Computed values

* potassium tetrabromopalladate(II) (#123), selenium replacing bromine, 1 out of 16: HSEsol calculated ε(lowest unoccupied) − ε(highest occupied) 1.257 eV, M_tot per cell 1 μ_B, maximum atom-resolved spin moment 0.386 μ_B
* MgCu2SnSe4 (C2/m), (100) surface, 12.6 Å film: GGA-PBE work function Φ 5.5 eV